aqueous half-reaction [MoOF5]⁻ + H⁺ + e⁻ ⇌ [MoF5(OH)]⁻ | PBE0-D3(BJ)/SMD//B3LYP-D4 with no outer waters (remark: the same calculation in ωB97M-V/SMD missed its lab check; the method's mean absolute error on like measurements is 0.38 V) | standard reduction potential E° versus the standard hydrogen electrode 0.15 V
aqueous half-reaction [SnF(OH)3(H2O)2] + 2 e⁻ ⇌ [SnF(OH)3]²⁻ + 2 H2O | r2SCAN-D4/SMD//B3LYP-D4 with no outer waters and a literature proton hydration energy (remark: the same calculation in ωB97M-V/SMD missed its lab check; the method's mean absolute error on like measurements is 0.26 V) | standard reduction potential E° versus the standard hydrogen electrode -0.66 V
aqueous half-reaction [Cu(C2H8N2)2(H2O)]²⁺ + e⁻ ⇌ [Cu(C2H8N2)2]⁺ + H2O, ligand, in any protonation state: ethylenediamine | r2SCAN-D4/SMD//B3LYP-D4 with 12 explicit outer waters (remark: the method's mean absolute error on like measurements is 0.30 V) | standard reduction potential E° versus the standard hydrogen electrode -0.56 V
aqueous half-reaction [Pt(OH)4(H2O)2] + 2 H⁺ + 2 e⁻ ⇌ [Pt(OH)2(H2O)2] + 2 H2O | ωB97M-V/C-PCM//B3LYP-D4 with no outer waters (remark: the same calculation in ωB97M-V/SMD missed its lab check) | standard reduction potential E° versus the standard hydrogen electrode 1.06 V
electrode reaction [VOF2(H2O)3]⁺ + H⁺ + e⁻ ⇄ [VF2(OH)(H2O)3]⁺ in aqueous media | ωB97M-V/SMD//B3LYP-D4 with 12 explicit outer waters (remark: the method's mean absolute error on like measurements is 0.19 V) | standard reduction potential E° versus the standard hydrogen electrode 1.09 V
aqueous half-reaction [VO(OH)3] + H2O + H⁺ + e⁻ ⇌ [VO(OH)2(H2O)2] | ωB97M-V/SMD//B3LYP-D4 with no outer waters (remark: this method missed its lab check; the method's mean absolute error on like measurements is 0.49 V) | standard reduction potential E° versus the standard hydrogen electrode 0.53 V
aqueous half-reaction [VO2Cl2]⁻ + H2O + H⁺ + e⁻ ⇌ [VOCl2(OH)(H2O)]⁻ | ωB97M-V/C-PCM//B3LYP-D4 with no outer waters (remark: the same calculation in ωB97M-V/SMD missed its lab check) | standard reduction potential E° versus the standard hydrogen electrode 0.89 V
the aqueous half-reaction [SnCl2(OH)3(H2O)]⁻ + 2 H⁺ + 2 e⁻ ⇌ [SnCl2(OH)]⁻ + 3 H2O | ωB97M-V/SMD//B3LYP-D4 with no outer waters (remark: this method missed its lab check; the method's mean absolute error on like measurements is 0.49 V) | standard reduction potential E° versus the standard hydrogen electrode 0.39 V
aqueous half-reaction [Co(HO2)(H2O2)(O2)(H2O)3] + e⁻ ⇌ [Co(HO2)3(H2O)3]⁻, ligand, in any protonation state: peroxide | PBE0-D3(BJ)/SMD//B3LYP-D4 with 12 explicit outer waters (remark: the method's mean absolute error on like measurements is 0.19 V; a ligand is largely a radical, so the oxidation state is only formal) | standard reduction potential E° versus the standard hydrogen electrode 0.71 V
aqueous half-reaction [Cu(C4H4O6)(H2O)3] + e⁻ ⇌ [Cu(C4H4O6)(H2O)2]⁻ + H2O, ligand, in any protonation state: L-tartrate | r2SCAN-D4/SMD//B3LYP-D4 with no outer waters and a literature proton hydration energy (remark: the same calculation in ωB97M-V/SMD missed its lab check; the method's mean absolute error on like measurements is 0.26 V) | standard reduction potential E° versus the standard hydrogen electrode -0.18 V
electrode reaction [CoF2(H2O)4]⁺ + e⁻ = [CoF2(H2O)4] in aqueous solution | ωB97M-V/SMD//B3LYP-D4 with no outer waters and a literature proton hydration energy (remark: this method missed its lab check; the method's mean absolute error on like measurements is 0.49 V) | standard reduction potential E° versus the standard hydrogen electrode 1.84 V
electrode reaction [WO(OH)2(H2O)3]⁺ + H⁺ + e⁻ ⇄ [W(OH)3(H2O)3]⁺ in aqueous media | r2SCAN-D4/SMD//B3LYP-D4 with no outer waters (remark: the same calculation in ωB97M-V/SMD missed its lab check; the method's mean absolute error on like measurements is 0.26 V) | standard reduction potential E° versus the standard hydrogen electrode -0.90 V
aqueous half-reaction [Cu(C5H5N)(H2O)4]²⁺ + e⁻ ⇌ [Cu(C5H5N)(H2O)2]⁺ + 2 H2O, ligand, in any protonation state: pyridine | r2SCAN-D4/SMD//B3LYP-D4 with no outer waters and a literature proton hydration energy (remark: the same calculation in ωB97M-V/SMD missed its lab check; the method's mean absolute error on like measurements is 0.26 V) | standard reduction potential E° versus the standard hydrogen electrode 0.45 V
aqueous half-reaction [Ni(OH)(H2O)5]²⁺ + e⁻ ⇌ [Ni(OH)(H2O)5]⁺ | r2SCAN-D4/SMD//B3LYP-D4 with 12 explicit outer waters (remark: the method's mean absolute error on like measurements is 0.30 V; a ligand is largely a radical, so the oxidation state is only formal) | standard reduction potential E° versus the standard hydrogen electrode 1.93 V
the aqueous half-reaction [Cr(OH)2(H2O)4]⁺ + e⁻ ⇌ [Cr(OH)2(H2O)3] + H2O | r2SCAN-D4/SMD//B3LYP-D4 with no outer waters and a literature proton hydration energy (remark: the same calculation in ωB97M-V/SMD missed its lab check; the method's mean absolute error on like measurements is 0.26 V) | standard reduction potential E° versus the standard hydrogen electrode -1.27 V
aqueous half-reaction [TiO(H2O)5]²⁺ + e⁻ ⇌ [Ti(OH)2(H2O)4]⁺ | ωB97M-V/C-PCM//B3LYP-D4 with no outer waters and a literature proton hydration energy (remark: the same calculation in ωB97M-V/SMD missed its lab check) | standard reduction potential E° versus the standard hydrogen electrode 0.57 V